formula; space group; case; theory; density of electronic states g(E) within roughly 0.2 eV on either side of the Fermi level [states/eV per atom]
AlCoPtTi; Pmma, no. 51; uniaxial [010] strain of +1.5%, laterally clamped; r2SCAN-L; 0.706